Computed values

We ran PBEsol on boron replacing oxygen in bixbyite indium oxide (relaxed off-site B, interstitial–vacancy-like configuration, defect charge +5) and found that its length of each of the 2 shortest B–O contacts, counting neighbors of B and of its unrelaxed position is 1.47 Å, its B–O bond-stretching force constant k (2 closest O among the neighbours of B and of its original site) is 12.1 eV/Å², its d(B–O) for the 3rd–4th closest O atoms among the neighbours of B and of its original site is 1.51 Å, its B–O stretching force constant for the 3rd to 4th nearest O among the neighbors of B and of its initial site is 8.6 eV/Å², its length of each of the 2 shortest B–In contacts, counting neighbors of B and of its unrelaxed position is 2.70 Å and its B–In bond-stretching force constant k (2 closest In among the neighbours of B and of its original site) is 4.6 eV/Å².